Crystal  Symmetry  System  Functional  Result
HfCuIr2Co2Al2  No. 115  (001) biaxial strain, ε_∥ = +3%, ε_⊥ = 0  vdW-DF3-opt2  density of states within about 0.2 eV of the Fermi level 0.400 states/eV per atom
Co5Ni3  No. 65  -  PET-OMat-S (machine-learned potential)  formation energy 0.00 eV/atom
BaSrCd2  No. 160  constrained to the BaSrZn2 lattice  r2SCAN  density of states within about 0.2 eV of the Fermi level 1.031 states/eV per atom; mean Fermi velocity 2.910 10⁵ m/s; elastic constant C11 47.02 GPa; elastic constant C12 40.84 GPa; elastic constant C13 25.08 GPa; elastic constant C33 21.92 GPa
BaGe3Te4  No. 6  -  B3LYP  calculated band gap 1.40 eV